formula  symmetry  theory  remark  E_mix (ref. CdIn₂S₄ and CdGa₂S₄, both Ama2) [meV/atom]
CdInGaS4  Ama2  r²SCAN+D3(BJ)  doubtful: it includes the strain energy of another functional's geometry  -19.62